Calculated properties

HSE06 predicts that N on O's site next to a vacancy of O in monoclinic HfO2 (P21/c) (charge 0, spin 1/2, on the O site with 4 Hf at a mean 2.20 Å and the O site with 3 Hf at a mean 2.08 Å, about C1 symmetry) has a spin population summed over all Hf atoms of 0.66 electrons, a spin population summed over all N atoms of 0.06 electrons and a spin population summed over all O atoms of 0.28 electrons.